First-principles data

MgCdZn2S4 [I-42m], +1.5% biaxial strain in the (001) plane / PET-OMAD-S (machine-learned potential) / energy relative to the unstrained cell: 1.954 meV/atom / mean in-plane stress, positive in tension: 0.975 GPa
Cr5B3 [I4/mcm], +2.25% shear deformation between [001] and [100] / PET-MAD-S 1.6 (machine-learned potential) / energy relative to the unstrained cell: 2.844 meV/atom / shear stress: 4.511 GPa
TcPdO4 [P21/c], +3% biaxial strain parallel to (001), zero out-of-plane strain / MACE-MPA-0 (machine-learned potential) / energy relative to the unstrained cell: 19.91 meV/atom / mean in-plane stress, positive in tension: 8.499 GPa
Ge4SeTe3 [Cm], (001) biaxial strain, ε = -1.2% / PET-OMAD-S (machine-learned potential) / energy relative to the unstrained cell: 1.325 meV/atom / mean in-plane stress, positive in tension: -0.695 GPa
In3GaAs2Sb2 [Amm2], (010) biaxial strain, ε = -2% / r²SCAN / energy relative to the unstrained cell: 8.027 meV/atom / mean in-plane stress, positive in tension: -2.124 GPa
Sc4As2Se3 [C2/m], uniaxial [010] strain of +1.5% / r²SCAN / energy relative to the unstrained cell: 1.631 meV/atom / uniaxial stress, positive in tension: 1.558 GPa
SbGa3Se4Te2 [Cm], uniaxial [100] strain of +1.6% / GGA-PBEsol / energy relative to the unstrained cell: 0.936 meV/atom / uniaxial stress, positive in tension: 0.714 GPa
Co4PtNi3 [C2/m], (100) biaxial strain, ε = -1.5% / MACE-MPA-0 (machine-learned potential) / energy relative to the unstrained cell: 8.113 meV/atom / mean in-plane stress, positive in tension: -7.707 GPa
TiSi4C5 [R3m], +2% axial strain along [1-100] at fixed cross-section / PET-OMat-S (machine-learned potential) / energy relative to the unstrained cell: 5.401 meV/atom / uniaxial stress, positive in tension: 7.726 GPa
HfTiSnS6 [R-3], +2.25% axial strain along [11-20] at fixed cross-section / rev-vdW-DF2 / energy relative to the unstrained cell: 3.489 meV/atom / uniaxial stress, positive in tension: 2.435 GPa
B2 PdAl, uniaxial [111] strain of -0.5% / MACE-MPA-0 (machine-learned potential) / energy relative to the unstrained cell: 0.227 meV/atom / uniaxial stress, positive in tension: -1.018 GPa
Sr2Rh4NiP3 [P-4m2], +2% biaxial strain in the (100) plane / SevenNet-0 (machine-learned potential) / energy relative to the unstrained cell: 4.627 meV/atom / mean in-plane stress, positive in tension: 2.075 GPa
L12 CrPd3, (001) biaxial strain, ε = +0.8% / HSE (remark: doubtful) / energy relative to the unstrained cell: 0.471 meV/atom / mean in-plane stress, positive in tension: 1.086 GPa
CdHg3Zn4Se8 [P3m1], +1.6% biaxial strain parallel to (10-10), zero out-of-plane strain / r²SCAN / energy relative to the unstrained cell: 5.219 meV/atom / mean in-plane stress, positive in tension: 1.948 GPa
PdPtCu2O4 [P2/m], uniaxial [001] strain of -2% / MACE-MPA-0 (machine-learned potential) / energy relative to the unstrained cell: 2.112 meV/atom / uniaxial stress, positive in tension: -2.922 GPa
SnZnSe2, sheet, +2.4% biaxial strain in its plane / r²SCAN / energy relative to the unstrained cell: 9.670 meV/atom / mean in-plane stress, positive in tension: 1.867 N/m